compound	space group	theory	volume [Å³ per atom]
NaAgIn2Se4	Ama2	PBEsol	28.6